Computed values

Ti₁₂RhGa₃ (P4/mmm, No. 123) / r2SCAN meta-GGA / average volume per atom 16.1 Å3/atom